## HfGe2SiO8 (Immm, #71)
LAK results
hole mass (harmonic mean over directions): 1.625 m_e

## In7Te10 (R32), Pb substituting for In (site 1 of 3), 1 in 14
r2SCAN+rVV10 results
calculated widest gap near the Fermi level: 0.420 eV
calculated gap between filled and empty levels: 0.190 eV

## Ni5Ga2Si (I4/mmm, #139)
DFT-r2SCAN results
density of states within about 0.2 eV of the Fermi level: 0.460 states/eV per atom

## Cu2RhTi3 (P4/mmm)
DFT-r2SCAN results
volume: 14.5 Å³/atom

## BaSrCdPBi (Cmc21)
SCAN results
remark: doubtful: it includes the strain energy of another functional's geometry
energy of formation: -0.99 eV/atom

## Hf2Ti3CN4 (I4mm, #107)
DFT-HSE06 results
remark: doubtful: it includes the strain energy of another functional's geometry
energy of formation: -1.64 eV/atom

## Co3Al4 (C2/m, #12)
DFT-PBEsol results
density of states within about 0.4 eV of the Fermi level: 0.713 states/eV per atom

## Ca2RhIn3 (P63/mmc), (10-10) surface, 10.2 Å film
DFT-r2SCAN results
density of states within about 0.2 eV of the Fermi level: 0.608 states/eV per atom

## InAl5As6 (C2, #5)
HISS results
calculated widest gap near the Fermi level: 2.345 eV
calculated gap between filled and empty levels: 2.345 eV

## YRh2Ga2 (P4/nmm, #129), (100) slab, 6.3 Å thick film
PET-OMAD-S (machine-learned potential) results
surface energy: 1.47 J/m2

## MgGa2, (0001) film, thickness ≈ 10 Å, In substituted for the outermost Ga
rVV10 results
remark: doubtful
density of states within about 0.2 eV of the Fermi level: 0.488 states/eV per atom

## sodium iron trifluoride (NaFeF3) (Pnma, #62), (100) slab, 11.3 Å thick film
HISS results
remark: doubtful: this k-mesh is coarse for a metal
ionization energy: 6.41 eV

## Sr2SeBr2 (R-3m, #166)
vdW-DF-C09 results
lowest optical phonon at the zone centre (negative if imaginary): 59.00 cm⁻¹

## Rb2RhCo2S4 (Fmmm, #69), Pd(Co), substitution level 1/8
PBEsol+SOC results
net spin moment of the cell: 10.99 μB
largest spin moment on one atom: 1.093 μB
largest orbital moment on one atom, in size: 0.121 μB

## V4MnIr5 (P4/mmm, #123)
DFT-PBEsol results
lattice constant a: 2.692 Å
lattice constant c: 18.29 Å

## Ag5Cu3 (Pmm2, #25), Au(Cu) (site 2 of 2), substitution level 1/12
BEEF-vdW results
remark: doubtful: it includes the strain energy of another functional's geometry
substitution energy: -0.16 eV